DFT results

With RPBE//r2SCAN+rVV10, we obtain for the removal of one surface atom as RhCl(g) on clean Rh(100) surface after uptake of 13.9 Cl atoms/nm² (1.15 nm² cell) (remark: not checked against measurements; a rebuilt layer, which a real surface needn't reach; an upper bound; r2SCAN+rVV10's magnetism here may be an artefact) a removal energy (at the easiest site found, with any ligands taken from the surface) of 3.31 eV.

With RPBE//r2SCAN+rVV10, we obtain for the removal of one surface atom as NF3(g) on initially bare cubic TaN(100), after replacing 7.8 N per nm² by 3 F each (0.77 nm² cell) (remark: not checked against measurements; a rebuilt layer, which a real surface needn't reach; an upper bound; r2SCAN+rVV10's magnetism here may be an artefact; the slab may be too thin; the starting surface has a lower form) a removal energy (at the easiest site found, with any ligands taken from the surface) of 13.25 eV.

With rev-vdW-DF2//r2SCAN+rVV10, we obtain for the removal of one surface atom as SiBr(g) on silicon (111) surface, initially bare with a (2×2) adatom and rest-atom structure, with 2.6 × 10¹⁴ Br atoms/cm² adsorbed (1.53 nm² cell) (remark: not checked against measurements; an upper bound) a removal energy (at the easiest site found, with any ligands taken from the surface) of 4.37 eV.

With HSE06//r2SCAN+rVV10, we obtain for the removal of one surface atom as SiCl3(g) on initially clean, unterminated 4H-SiC(112̄0) after adsorbing 11.2 nm⁻² of Cl (1.07 nm² cell) (remark: not checked against measurements; a rebuilt layer, which a real surface needn't reach; an upper bound) a removal energy (at the easiest site found, with any ligands taken from the surface) of 2.10 eV.

Calculations on the removal of one surface atom as SiF4(g) on a-Si₃N₄ with F and NH (rearranged) plus 5.2 adsorbed HF per nm² (1.16 nm² cell) with rev-vdW-DF2//r2SCAN+rVV10 (remark: not checked against measurements; a rebuilt layer, which a real surface needn't reach; an upper bound; one patch of a glass that a learned potential made) yield a removal energy (at the easiest site found, with any ligands taken from the surface) of 2.98 eV.

Calculations on the removal of one surface atom as GaO(g) on initially clean GaAs(110) after adsorption of 26.6 O atoms per nm² (1.35 nm² cell) with r2SCAN+rVV10 (remark: not checked against measurements; a rebuilt layer, which a real surface needn't reach; an upper bound) yield a removal energy (at the easiest site found, with any ligands taken from the surface) of 6.06 eV.

With r2SCAN+rVV10, we obtain for the removal of one surface atom as RuO4(g) on initially clean RuAl(110) after adsorption of 12.0 O atoms per nm² (1.00 nm² cell) (remark: not checked against measurements; a rebuilt layer, which a real surface needn't reach; an upper bound; r2SCAN+rVV10's magnetism here may be an artefact) a removal energy (at the easiest site found, with any ligands taken from the surface) of 20.80 eV.

Calculations on the removal of one surface atom as HfF(g) on initially clean HfN(100) after adsorption of 19.6 F atoms per nm² (0.81 nm² cell) with RPBE//r2SCAN+rVV10 (remark: not checked against measurements; a rebuilt layer, which a real surface needn't reach; an upper bound; the slab may be too thin) yield a removal energy (at the easiest site found, with any ligands taken from the surface) of 6.19 eV.

Calculations on the removal of one surface atom as SiF4(g) on α-quartz SiO₂(0001) slab with 2.8 HF adsorbed per nm² of its initially bare, Si–O–Si-bridged face (1.44 nm² cell) with HSE06//r2SCAN+rVV10 (remark: not checked against measurements; a rebuilt layer, which a real surface needn't reach; an upper bound) yield a removal energy (at the easiest site found, with any ligands taken from the surface) of 6.22 eV.

With r2SCAN+rVV10, we obtain for the removal of one surface atom as PdCl2(g) on initially bare Pd(111), after adsorbing 7.6 Cl per nm² (0.79 nm² cell) (remark: not checked against measurements; an upper bound; its electronic state is in doubt; r2SCAN+rVV10's magnetism here may be an artefact) a removal energy (at the easiest site found, with any ligands taken from the surface) of 3.76 eV.

Calculations on the removal of one surface atom as GeI4(g) on originally adsorbate-free Ge(100) with buckled dimer rows in p(2×2) order, with 4.7 I nm⁻² added by adsorption (1.28 nm² cell) with r2SCAN+rVV10 (remark: not checked against measurements; an upper bound) yield a removal energy (at the easiest site found, with any ligands taken from the surface) of 5.49 eV.

Calculations on the removal of one surface atom as TiI4(g) on initially clean TiN(100) after adsorption of 5.6 I atoms per nm² (0.71 nm² cell) with RPBE//r2SCAN+rVV10 (remark: not checked against measurements; an upper bound) yield a removal energy (at the easiest site found, with any ligands taken from the surface) of 3.05 eV.

With RPBE//r2SCAN+rVV10, we obtain for the removal of one surface atom as Ni(g) on NiSi(010) (Pnma, b < a and b < c) with 14.2 S atoms per nm² adsorbed on the clean surface (1.13 nm² cell) (remark: not checked against measurements; a rebuilt layer, which a real surface needn't reach; an upper bound; the starting surface has a lower form) a removal energy (at the easiest site found, with any ligands taken from the surface) of 4.52 eV.

Calculations on the removal of one surface atom as LaF3(g) on F-substituted hexagonal La₂O₃(0001), initially bare, with 1.7 O per nm² each swapped for 2 F (1.20 nm² cell) with HSE06//r2SCAN+rVV10 (remark: not checked against measurements; an upper bound) yield a removal energy (at the easiest site found, with any ligands taken from the surface) of 5.34 eV.

With r2SCAN+rVV10, we obtain for the removal of one surface atom as NH3(g) on AlN(0001) with 6.0 × 10¹⁴ HF/cm² adsorbed on an initial termination of 75% Al–OH and 25% Al–H₂O (1.00 nm² cell) (remark: not checked against measurements; a rebuilt layer, which a real surface needn't reach; an upper bound; the polar slab has an unscreened field; the starting surface has a lower form) a removal energy (at the easiest site found, with any ligands taken from the surface) of 0.87 eV.

With rev-vdW-DF2//r2SCAN+rVV10, we obtain for the removal of one surface atom as RuI(g) on clean Ru(101̄0) surface after uptake of 8.7 I atoms/nm² (0.92 nm² cell) (remark: not checked against measurements; an upper bound; its electronic state is in doubt; r2SCAN+rVV10's magnetism here may be an artefact) a removal energy (at the easiest site found, with any ligands taken from the surface) of 7.26 eV.

Calculations on the removal of one surface atom as AuCl2(g) on initially bare Au(100), after adsorbing 11.9 Cl per nm² (1.34 nm² cell) with r2SCAN+rVV10 (remark: not checked against measurements; a rebuilt layer, which a real surface needn't reach; an upper bound) yield a removal energy (at the easiest site found, with any ligands taken from the surface) of 2.56 eV.

With r2SCAN+rVV10, we obtain for the removal of one surface atom as SiS(g) on initially bare Si-Co-Si-trilayer-terminated CoSi₂(111) after adsorption of 12.8 S per nm² (1.10 nm² cell) (remark: not checked against measurements; a rebuilt layer, which a real surface needn't reach; an upper bound) a removal energy (at the easiest site found, with any ligands taken from the surface) of 3.08 eV.

With RPBE//r2SCAN+rVV10, we obtain for the removal of one surface atom as AlBr3(g) on Al₂O₃ (amorphous, initially bare) after 2-for-1 substitution of Br for O at 5.4 O sites per square nanometer (1.11 nm² cell) (remark: not checked against measurements; a rebuilt layer, which a real surface needn't reach; an upper bound; one patch of a glass that a learned potential made; the slab may be too thin) a removal energy (at the easiest site found, with any ligands taken from the surface) of 0.15 eV.

With rev-vdW-DF2//r2SCAN+rVV10, we obtain for the removal of one surface atom as Ag(g) on clean Ag(100) surface after uptake of 9.0 F atoms/nm² (1.33 nm² cell) (remark: not checked against measurements; an upper bound) a removal energy (at the easiest site found, with any ligands taken from the surface) of 3.24 eV.

With RPBE//r2SCAN+rVV10, we obtain for the removal of one surface atom as GaF3(g) on GaN(10-10), with one F on each top Ga and one H on each top N, after adsorbing 6.1 HF per nm² (0.99 nm² cell) (remark: not checked against measurements; a rebuilt layer, which a real surface needn't reach; an upper bound) a removal energy (at the easiest site found, with any ligands taken from the surface) of 1.13 eV.

Calculations on the removal of one surface atom as Cu(g) on clean Cu(100) surface after uptake of 23.7 F atoms/nm² (1.01 nm² cell) with r2SCAN+rVV10 (remark: not checked against measurements; a rebuilt layer, which a real surface needn't reach; an upper bound) yield a removal energy (at the easiest site found, with any ligands taken from the surface) of 4.39 eV.

Calculations on the removal of one surface atom as ZrBr(g) on initially clean ZrN(100) after adsorption of 7.2 Br atoms per nm² (0.84 nm² cell) with rev-vdW-DF2//r2SCAN+rVV10 (remark: not checked against measurements; an upper bound) yield a removal energy (at the easiest site found, with any ligands taken from the surface) of 8.34 eV.

With rev-vdW-DF2//r2SCAN+rVV10, we obtain for the removal of one surface atom as CH2(g) on H-terminated 2×1 diamond(100) surface (one H per dimer atom) carrying 3.0 adsorbed HF per nm² (1.01 nm² cell) (remark: not checked against measurements; a rebuilt layer, which a real surface needn't reach; an upper bound) a removal energy (at the easiest site found, with any ligands taken from the surface) of 5.98 eV.